Calculated properties

ordered In$_{0.5}$Al$_{0.5}$P [P-4m2], point defect $\mathrm{Rh_{In}}$ / hybrid DFT (HSE06) / zero phonon line (hole capture at charge -1): 1.18 eV / relaxation energy (hole capture at charge -1): 0.19 eV / mean phonon energy (hole capture at charge -1): 35 meV / lower bound on the Huang Rhys factor (hole capture at charge -1): 5.4 / classical barrier to nonradiative capture (hole capture at charge -1): 1.27 eV / emission peak if radiative (hole capture at charge -1): 0.99 eV